Crystal  Symmetry  Case  Functional  Result
Ti2N2S  #36  -  GGA-PBEsol  theoretical min. direct gap 1.382 eV
(0 1 0) ordered Cd0.5Zn0.5Te surface  #26  7.7 Å thick film  LDA  theoretical min. direct gap 1.555 eV
CsO  Cmce  (110) surface, 10.6 Å film  HSE  theoretical min. direct gap 2.027 eV
(1 0 0) potassium aurate surface  #63  6.5 Å thick film  HSE  theoretical min. direct gap 2.912 eV
Sn2HfS4Se2  #12  sheet, 2-layer stack  HSE12s  theoretical min. direct gap 1.630 eV; directionally averaged hole effective mass (harmonic mean) 0.260 m₀
magnesium sulfate  #82  -  HSEsol  theoretical min. direct gap 7.440 eV
(0 1 0) Cd2MgSe3 surface  #44  6.4 Å thick film  HSEsol  theoretical min. direct gap 2.727 eV
Bi3CuO6  #10  -  vdW-DF3-opt2  theoretical min. direct gap 0.660 eV